According to DFT-HSE06, GeSi2 (space group P2/m) has a calculated largest eigenvalue gap in the neighborhood of the Fermi level of 1.069 eV and a calculated gap between the highest occupied and lowest unoccupied levels of 1.069 eV.